* sodium lanthanum thallium iodide NaLaTl₂I₆ [R3, no. 146], cadmium substituting for sodium, 1 in 4: r2SCAN+rVV10 (remark: doubtful: a missing or small moment may come from starting with too little spin, or none) ΔE_sub 2.91 eV
* GeSiO₄ [Pmmm, no. 47], fluorine substituting for oxygen (next to 3 Ge), 1 in 32: mBEEF (remark: doubtful: it includes the strain energy of another functional's geometry) ΔE_sub 2.77 eV
* Cs2LiTlCl6 [Fm-3m], Pb substituting for Li, 1 in 4: SG4 (remark: doubtful) ΔE_sub 1.67 eV
* LN-type ZnTiO₃, sodium substituting for zinc, 1 in 8: vdW-DF2 (remark: doubtful: it includes the strain energy of another functional's geometry) ΔE_sub 0.53 eV